At the HSE06 on r2SCAN geometries level, a Ga atom (bonded to 4 O; 3.96 Å from the defect) at interstitial H (charge -1; as a hydroxyl; nearest metals Ga at 2.5 Å, In at 2.6 Å, Zn at 2.8 Å, In at 3.0 Å and In at 3.1 Å) in amorphous InGaZnO4 of low density (5.24 g/cm³) (remark: such values missed their lab check; a learned potential made the glass; metals trap two of the electrons, and in HSE06 such forms are almost never as stable as charge +1) shows a quadrupole coupling C_Q of ⁷¹Ga of -14.9 MHz.